formula, space group, system, theory, orientation-averaged electron mobility at 300 K [cm2/V·s], "longitudinal electron mobility (parallel to stress, 300 K) [cm2/V·s]", mean electron mobility transverse to the applied stress at 300 K [cm2/V·s], p-type carrier mobility at 300 K (orientational average) [cm2/V·s], hole mobility along the stress direction at 300 K [cm2/V·s], average μh normal to the stress axis at 300 K [cm2/V·s]
CdI2-type silicon disulfide, "P3̄m1, trigonal", +2.25% [112̄0] uniaxial strain, PBEsol on HSE06 bands + SOC, 144.6, 296.8, 68.55, 33.31, 27.10, 36.41